Simulation summary

optB88-vdW run on Mg₂VO₃ (No. 71) (remark: doubtful: it includes the strain energy of another functional's geometry) finished: enthalpy of formation = -2.7 eV/atom
RPA@r2SCAN run on LiTiRhSn (F-43m) finished: enthalpy of formation = -0.7 eV/atom
AM05 run on In5P3As2 (C2) finished: enthalpy of formation = -0.2 eV/atom
HSE06 run on Cs₂PbClI₃Br₂ (No. 42) finished: enthalpy of formation = -1.2 eV/atom
r2SCAN run on Pb₄Cd₂Se₃STe₂ (No. 8) finished: enthalpy of formation = -0.6 eV/atom
r2SCAN+rVV10 run on TlHI2 (C2/c) finished: enthalpy of formation = -0.5 eV/atom
rVV10 run on CuC₂As₃ (No. 63) finished: enthalpy of formation = 1.0 eV/atom
r2SCAN+rVV10 run on PdSe6Br2 (P-1) finished: enthalpy of formation = -0.2 eV/atom
PBEsol run on Mo₂CuAl₅ (No. 123) finished: enthalpy of formation = -0.3 eV/atom
r2SCAN run on Mn₃Fe₅ (No. 155) finished: enthalpy of formation = 0.2 eV/atom
LAK run on CdLaCuGa₂ (No. 119) (remark: doubtful: it includes the strain energy of another functional's geometry) finished: enthalpy of formation = -0.4 eV/atom
MACE-MPA-0 (machine-learned potential) run on Pb2CdSnSe4 (P2/m) finished: enthalpy of formation = -0.5 eV/atom
HSE06+D3(BJ) run on WPtMo2S8 (P-6m2) finished: enthalpy of formation = -0.7 eV/atom
PET-MAD-S 1.6+D3(BJ) (machine-learned potential) run on PSF₃ (No. 31) finished: enthalpy of formation = -2.2 eV/atom
HSE06 run on MoPAs (No. 12) finished: enthalpy of formation = -0.5 eV/atom
PBEsol run on CoNi₂Pt₃Cu₆ (No. 12) finished: enthalpy of formation = 0.0 eV/atom
PET-MAD-S 1.6 (machine-learned potential) run on CuAuAl₂S₄ (No. 82) finished: enthalpy of formation = -0.9 eV/atom
PBEsol run on Mn₃PtN (No. 115) finished: enthalpy of formation = -0.4 eV/atom
AM05 run on Ti8Fe2ZnCd (I4/mmm) finished: enthalpy of formation = -0.2 eV/atom
r2SCAN run on Mg₃SSe₂ (No. 71) finished: enthalpy of formation = -1.5 eV/atom
SCAN run on Sc2GeTe4 (R-3m) (remark: doubtful: it includes the strain energy of another functional's geometry) finished: enthalpy of formation = -0.3 eV/atom
PET-MAD-S 1.6 (machine-learned potential) run on Fr2PI4Br (I4mm) finished: enthalpy of formation = -1.1 eV/atom
SCAN+rVV10 run on Cu₃AlNi₂O₆ (No. 12) (remark: doubtful: it includes the strain energy of another functional's geometry) finished: enthalpy of formation = -1.5 eV/atom
r2SCAN run on Ba₂Mg₂Bi₂O (No. 194) finished: enthalpy of formation = -1.5 eV/atom
r2SCAN run on Si₄C₃Ge (No. 121) finished: enthalpy of formation = 0.1 eV/atom
r2SCAN run on BaNiAs (P-6m2) finished: enthalpy of formation = -0.8 eV/atom
rSCAN run on SrIr₂O₆ (No. 162) (remark: doubtful: it includes the strain energy of another functional's geometry) finished: enthalpy of formation = -1.4 eV/atom
r2SCAN run on Mg₂Zn₄SeS₄Te (No. 143) finished: enthalpy of formation = -1.1 eV/atom
optB86b-vdW run on ScPdCuSn (No. 216) finished: enthalpy of formation = -0.6 eV/atom
r2SCAN run on ordered Ge₀.₇₅Sn₀.₂₅Te (No. 166) finished: enthalpy of formation = -0.1 eV/atom
HSE06 run on Ti₃C₂Ta (No. 194) finished: enthalpy of formation = -0.7 eV/atom
HSE06 run on Sc₅RuAl₄ (No. 123) (remark: doubtful: it includes the strain energy of another functional's geometry) finished: enthalpy of formation = -0.6 eV/atom